two-atom system of uncharged S and Os in free space, vs. E_cm, classical scattering on the repulsive part of V(r), lowest state found by scalar-relativistic MP2 (remark: not checked against measurements; far from CCSD(T), as second order isn't enough) => momentum-transfer cross section (at 100 eV) 3.92 Å², momentum-transfer cross section (at 300 eV) 2.52 Å², momentum-transfer cross section (at 1000 eV) 1.36 Å², momentum-transfer cross section (at 3000 eV) 0.697 Å²
two-atom system of uncharged Cu and As in free space, vs. E_cm, classical scattering on the repulsive part of V(r), lowest state found by scalar-relativistic r2SCAN (remark: not checked against measurements) => momentum-transfer cross section (at 100 eV) 3.59 Å², momentum-transfer cross section (at 300 eV) 2.31 Å², momentum-transfer cross section (at 1000 eV) 1.27 Å², momentum-transfer cross section (at 3000 eV) 0.646 Å²
two-atom system of uncharged P and I in free space, vs. E_cm, classical scattering on the repulsive part of V(r), lowest state found by scalar-relativistic CCSD(T) (remark: not checked against measurements) => momentum-transfer cross section (at 100 eV) 4.54 Å², momentum-transfer cross section (at 300 eV) 2.63 Å², momentum-transfer cross section (at 1000 eV) 1.33 Å²
two-atom system of uncharged Kr and Pb in free space, vs. E_cm, classical scattering on the repulsive part of V(r), lowest state found by scalar-relativistic Hartree-Fock (remark: not checked against measurements) => momentum-transfer cross section (at 100 eV) 5.71 Å², momentum-transfer cross section (at 300 eV) 3.55 Å², momentum-transfer cross section (at 1000 eV) 2.00 Å², momentum-transfer cross section (at 3000 eV) 1.09 Å²
two-atom system of uncharged V and Rb in free space, vs. E_cm, classical scattering on the repulsive part of V(r), lowest state found by scalar-relativistic MP2 (remark: not checked against measurements; less sure, as one determinant describes the pair poorly) => momentum-transfer cross section (at 100 eV) 4.06 Å², momentum-transfer cross section (at 300 eV) 2.47 Å², momentum-transfer cross section (at 1000 eV) 1.28 Å², momentum-transfer cross section (at 3000 eV) 0.627 Å²
two-atom system of uncharged C and Si in free space, vs. E_cm, classical scattering on the repulsive part of V(r), lowest state found by scalar-relativistic CCSD(T) (remark: not checked against measurements; less sure, as one determinant describes the pair poorly) => momentum-transfer cross section (at 100 eV) 1.81 Å², momentum-transfer cross section (at 300 eV) 0.899 Å², momentum-transfer cross section (at 1000 eV) 0.374 Å², momentum-transfer cross section (at 3000 eV) 0.135 Å²
an isolated pair of neutral Al and Pb atoms, lowest electronic state found, classical scattering by the repulsive part of the potential, by centre-of-mass energy by scalar-relativistic MP2 (remark: not checked against measurements) => momentum-transfer cross section (at 100 eV) 4.20 Å², momentum-transfer cross section (at 300 eV) 2.58 Å²
an isolated pair of neutral Ne and La atoms, lowest electronic state found, classical scattering by the repulsive part of the potential, by centre-of-mass energy by scalar-relativistic r2SCAN (remark: not checked against measurements) => momentum-transfer cross section (at 100 eV) 3.49 Å², momentum-transfer cross section (at 300 eV) 2.09 Å², momentum-transfer cross section (at 1000 eV) 1.06 Å², momentum-transfer cross section (at 3000 eV) 0.497 Å²